crystal & symmetry & system & theory & remark & result \\
\hline
CsI$_{5}$Zn$_{2}$ & C2 & - & DFT-HSE06 & doubtful & m$_{h}$* (harmonic average over directions) 1.212 m₀ \\
CdPb$_{3}$SnTe$_{5}$ & R3m & +0.8% (0001) biaxial strain & DFT-PBEsol & - & m$_{h}$* (harmonic average over directions) 0.172 m₀; strain-induced change in total energy 0.751 meV per atom; mean in-plane stress (negative in compression) 0.494 GPa \\
HfI$_{2}$Se & R3m & - & GLLB-SC & - & m$_{h}$* (harmonic average over directions) 2.260 m₀ \\
C$_{3}$H$_{9}$In & P4$_{2}$/n & at a pressure of 4.5 GPa & mTASK & - & m$_{h}$* (harmonic average over directions) 1.316 m₀ \\